Computed values

- β-Si3N4(0001) with 6.0 F and 6.0 NH per nm², surface Si atom (bonded to 3 N, and to O of the adsorbate; 1.2 Å below the adsorbate-free surface's top heavy atom) beside reacted Hf(OMe)4 (turned into C4H12FHfO4 (with F from the slab, on Si)), surface concentration Γ = 0.67 nm⁻²: r2SCAN+rVV10 (remark: other products may be lower) shortest bond length Si-N 1.70 Å, longest bond length Si-N 1.73 Å, bond length Si-O (to the adsorbate) 1.67 Å